reduced-density amorphous InGaZnO4 (ρ = 5.24 g cm⁻³), O atom (bonded to 1 In and 3 Zn at 1.92 to 2.07 Å), defect-free, quenched sample 3 / r²SCAN (remark: such values missed their lab check; a learned potential made the glass) / ¹⁷O quadrupole coupling constant (C_Q): 1.54 MHz / EFG asymmetry parameter η: 0.82